{"formula": "HBr phase III", "sg": "No. 36", "case": "under biaxial strain of +2.4% in the (001) plane", "xc": "r2SCAN+D3(BJ)", "effective mass of electrons [m_e]": 0.40}
{"formula": "PbSnO3", "sg": "R-3", "case": "at 10 GPa", "experiment": "PbSnO3 (phase not stated) at ambient pressure: density = 8.1 g/cm³", "xc": "HSE06", "a [Å]": 5.396, "length of lattice vector c [Å]": 17.27, "ρ_calc [g/cm³]": 8.555, "mean nearest-neighbor separation [Å]": 2.081, "average distance from the Pb site to its 6 nearest neighbors [Å]": 2.612}
{"formula": "Ga2Al4P3As3", "sg": "P3m1", "xc": "GGA-PBEsol", "enthalpy of formation [eV per atom]": -0.43}
{"formula": "CoAl5", "sg": "No. 164", "xc": "MS-PBEl", "atomic volume [Å^3/atom]": 15.0}
{"formula": "ordered Sn0.5Ge0.125Si0.375", "sg": "No. 38", "xc": "v2-sregTM", "calculated E_g^dir [eV]": 0.187}
{"formula": "Nb2Ge3", "sg": "No. 12", "xc": "r²SCAN", "enthalpy of formation [eV per atom]": -0.23}
{"formula": "Hf3RhMn2Al3", "sg": "No. 189", "xc": "MACE-MPA-0 (machine-learned potential)", "remark": "doubtful: it relaxed to a cell whose proportions differ from the given one's by over 8%", "Hill shear modulus [GPa]": 49.60, "Hill-averaged Young's modulus [GPa]": 130.0, "elastic tensor component C11 [GPa]": 190.7, "elastic tensor component C12 [GPa]": 83.15, "elastic tensor component C13 [GPa]": 98.84, "elastic tensor component C33 [GPa]": 116.5}
{"formula": "V2CrIr9", "sg": "No. 123", "xc": "SevenNet-0 (machine-learned potential)", "enthalpy of formation [eV per atom]": -0.39}
{"formula": "NaScSe2", "sg": "No. 194", "case": "lattice fixed to that of NaScS2", "xc": "PET-OMAD-S (machine-learned potential)", "elastic tensor component C44 [GPa]": 35.09, "polycrystalline Poisson's ratio ν (Hill average)": 0.324, "aggregate compressional wave velocity V_P [km s⁻¹]": 5.011, "aggregate shear-wave velocity V_S [km s⁻¹]": 2.558, "Debye temperature (elastic) [K]": 315.0}
{"formula": "ordered NiGe1.5Si0.5", "sg": "No. 39", "case": "pressure: 6 GPa", "xc": "r²SCAN", "atomic volume [Å^3/atom]": 13.7}
{"formula": "TaAg8", "sg": "No. 139", "case": "pressure: 8 GPa", "xc": "EAM (force field)", "atomic volume [Å^3/atom]": 16.5}
{"formula": "Ca2MgHgAs4", "sg": "No. 119", "xc": "AM05", "remark": "doubtful: it includes the strain energy of another functional's geometry", "enthalpy of formation [eV per atom]": -0.73}